First-principles data

compound; space group; functional; mean first-shell distance ⟨R⟩ for the Au site [Å]
Au7Al3; #12; DFT-r2SCAN; 2.993